Simulation summary

Task: estimate the PBEsol on r²SCAN geometries result for Ga on Ta's site in amorphous Ni50Ta50 (mean over sites) (remark: the same calculation in r2SCAN missed its lab check; a learned potential made the glass; only 2 sites gave a value; sites were chosen for an easy hop of the host's atom).
Answer: vacancy-mechanism activation energy referenced to Ta self-diffusion, ΔEm − Eb with Eb positive for attraction 0.13 eV

Q: What does RPBE on r²SCAN geometries give for Ge at an Ta site in a-Ta₄N (sample mean, one value per site) (remark: not checked against measurements; a learned potential made the glass; other atoms move most in some hops; some hops don't start from their lowest state; some hops differ from the host atom's; sites were chosen for an easy hop of the host's atom)?
A: The vacancy-mechanism activation energy referenced to Ta self-diffusion, ΔEm − Eb with Eb positive for attraction is -0.16 eV.